Computed values

We ran r²SCAN on ZrSi2 in Cmcm (C49 structure, axes c < a < b, in shear on (100) along [001], other stresses relaxed) and found that its distance between the Si-Si neighbours that the load stretches most (at 0% shear strain) is 2.600 Å, its distance between the Si-Si neighbours that the load stretches most (at 1.4% shear strain) is 2.618 Å, its distance between the Si-Si neighbours that the load stretches most (at 3.5% shear strain) is 2.648 Å, its distance between the Si-Si neighbours that the load stretches most (at 7% shear strain) is 2.702 Å and its distance between the Si-Si neighbours that the load stretches most (at 10.5% shear strain) is 2.761 Å.